Formula; Symmetry; System; Theory; Remark; Result
Ge2C; I41/amd; (110) surface, 3.7 Å film; DFT-PBEsol; -; work function 4.83 eV
Ta4W5Mo; P4/mmm; Ti substituting for Ta (site 1 of 2), 1 in 16; SG4; -; density of states within about 0.4 eV of the Fermi level 0.641 states/eV per atom
Cs4Au2AsP; Amm2; -; hybrid DFT (HSE06); -; formation energy -0.51 eV per atom
ZrV4Mo; F-43m; neutral vacant Mo site (Va_Mo), 24-atom supercell, referenced to the pure elements; hybrid DFT (HSE06); doubtful: it includes the strain energy of another functional's geometry; formation energy 4.84 eV
MoIr5Al4; P4/mmm; neutral vacant Ir site (Va_Ir) (site 3 of 3), calculated in a cell of 40 atoms; HSE03; -; density of states within about 0.4 eV of the Fermi level 0.189 states/eV per atom
Sr5Bi2O2; P4/mmm; -; DFT (r2SCAN); -; "lattice constant a 5.094 Å; lattice constant c 10.08 Å; density 5.640 g/cm³; mean distance to the nearest neighbour 2.729 Å; mean distance from Sr to its 2 nearest neighbours 2.546 Å"
Cs3K2CuSb2; C2/m; -; DFT (r2SCAN); -; calculated band gap 1.55 eV
(11-20)-oriented CrTiSiN surface; R3m; 8.7 Å thick layer; DFT (r2SCAN); -; "density of states within about 0.2 eV of the Fermi level 0.490 states/eV per atom; spin polarisation near the Fermi level 6.30 %"
Hf3ZnP; Cmcm; -; PET-OMAD-S (machine-learned potential); -; formation energy -0.61 eV per atom
(0 0 1)-oriented Ba2CoN2 surface; I4/mmm; 19.0 Å thick layer; DFT (LDA); -; "density of states within about 0.2 eV of the Fermi level 0.595 states/eV per atom; spin polarisation near the Fermi level 81.96 %; largest spin moment on one atom 0.706 μB; magnetocrystalline anisotropy (positive for an easy axis) -0.009 meV/atom; magnetocrystalline anisotropy per area of the film (positive for an easy axis) -0.130 mJ/m²; orbital moment of the most magnetic element -0.003 μB"
Ca3Ni4Cu4; I-42m; Ag substituting for Cu (Ag_Cu), substituted fraction x = 1/12; DFT-PBEsol; -; substitution energy 0.04 eV
yttrium disilicide; P6/mmm; Ag substituting for Y (Ag_Y), substituted fraction x = 1/8; rMS-RPBEl; -; substitution energy 3.41 eV
Y3CuGa2Al3; P31m; neutral vacant Al site (Va_Al), 27-atom supercell, referenced to the pure elements; DFT (r2SCAN); -; formation energy 1.81 eV
W5S7Se3; -; N substituting for S (N_S) (site 3 of 7) in a sheet, substituted fraction x = 1/14; DFT (LDA); doubtful; "net spin moment of the cell 0.332 μB; largest spin moment on one atom 0.065 μB"
aluminum monoxide; Immm; -; DFT-PBEsol; -; "lattice constant a 3.223 Å; lattice constant b 3.741 Å; lattice constant c 8.321 Å; density 2.846 g/cm³; mean distance to the nearest neighbour 1.893 Å; mean distance from Al to its 4 nearest neighbours 1.926 Å"
NbVO5; Pnma; Mn substituting for vanadium (Mn_V), substituted fraction x = 1/4; CAM-B3LYP; -; "calculated widest gap near the Fermi level 5.931 eV; calculated gap between filled and empty levels 5.931 eV; net spin moment of the cell 2 μB; largest spin moment on one atom 1.624 μB"